crystal, space group, system, measured, theory, remark, result
TaWMo5, "I4mm, tetragonal", -, -, GGA-PBEsol, -, density of states within about 0.4 eV of the Fermi level 0.496 states/eV per atom
NbSn4S6Se4, "P3m1, trigonal", "Bi_Se defect (site 3 of 4), 1 in every 12 substituted", -, rev-vdW-DF2, doubtful: it includes the strain energy of another functional's geometry, substitution energy 0.45 eV
Ti2Sn, "P6_3/mmc, hexagonal", -, -, optB88-vdW, "doubtful: the average over energy may be far from the value at the Fermi level itself, and can even change the other way", density of states within about 0.4 eV of the Fermi level 0.927 states/eV per atom
(110) MgZr2Pt surface, "P4mm, tetragonal", d_slab = 7.0 Å, -, GGA-PBEsol, -, surface energy 1.61 J/m²
(100) NdRh2B2C surface, "I4/mmm, tetragonal", d_slab = 3.8 Å, -, PET-OMat-S (machine-learned potential), -, surface energy 1.62 J/m²
ZrTaN3, "Pnma, orthorhombic", "Ru_Ta defect, 1 in every 8 substituted", -, PBEsol0, -, computed widest gap near the Fermi level 1.048 eV; computed gap between filled and empty levels 1.048 eV; net spin moment of the cell 1 μB; largest spin moment on one atom 0.582 μB
(100) BaFeP surface, "P4/nmm, tetragonal", d_slab = 17.1 Å, -, HSE, -, density of states within about 0.2 eV of the Fermi level 0.522 states/eV per atom
Ba2SrIn, "P4mm, tetragonal", "Cs_Ba defect (12-fold site), 1 in every 16 substituted", -, HSE, -, substitution energy 0.45 eV
Ba4CaNb3O12, "Im-3m, cubic", "Ta_Nb defect, 1 in every 6 substituted", -, r2SCAN-L, -, density of states within about 0.4 eV of the Fermi level 0.277 states/eV per atom
akimotoite (MgSiO3), R-3, "As substituting for Mg, 1 in 8", "undoped MgSiO3 (enstatite, Pbca): band gap 8.8 eV (300 K, normal-incidence specular reflectance)", DSH, -, computed widest gap near the Fermi level 4.170 eV; computed gap between filled and empty levels 0.000 eV; net spin moment of the cell 1 μB; largest spin moment on one atom 0.414 μB
tetragonal lead(II) titanate, "P4mm, tetragonal", -, refractive index 2.6977 (at 589 nm), TASK, -, onset of strong absorption (10 per μm) 4.189 eV; reflectance at 589 nm 15.62 %; refractive index at 589 nm 2.307; extinction coefficient at 589 nm 0.000; refractive index at 193 nm 2.500; extinction coefficient at 193 nm 1.001
InTeS2, R-3m, "(10-10) surface, 5.4 Å film", -, HSE, doubtful: it includes the strain energy of another functional's geometry, surface energy 0.39 J/m²
KRhSe2, P-3m1, "(11-20) surface, 9.6 Å film", -, GGA-PBEsol, -, electron affinity 3.50 eV
ZrSnSe4, Cmc21, -, -, GW (G0W0@r2SCAN), -, computed smallest direct gap 1.163 eV
CuAl8, -, "(100) surface slab, approximately 8 Å thick, {110} in cubic notation, with titanium replacing the outermost aluminum", -, r²SCAN, -, work function 3.61 eV
Sn2Pt2S7Se, "Pm, monoclinic", "P_S defect (site 7 of 7), 1 in every 14 substituted", -, r2SCAN+D3(BJ), -, computed widest gap near the Fermi level 0.862 eV; computed gap between filled and empty levels 0.000 eV